rhodium (Fm-3m), Mg randomly substituted for Rh, 2.9 per 100 lattice sites by PBEsol → density of states at the Fermi level 1.2 states/(eV atom)
cobalt disilicide (Fm-3m), Si lattice sites left vacant at random, 12.1 per 100 lattice sites, or 18% of the Si sites, begun with parallel moments by PBEsol (remark: the lattice partly rebuilt itself on relaxing; a cell changed shape, which a film might not allow; not fully relaxed) → density of states at the Fermi level 0.38 states/(eV atom)
Al$_2$Sc (Fd-3m), free-standing [110] nanowire (d = 1.19 nm), 33 atoms per repeat, as Al22Sc11 by r2SCAN (remark: magnetic here, unlike the bulk, perhaps spuriously) → density of states at the Fermi level 0.504 states/(eV atom)
W2N (I41/amd), free-standing 0.64 nm thick (100) film, 3 atomic layers by RPBE on rescaled r2SCAN geometries → density of states at the Fermi level 0.647 states/(eV atom)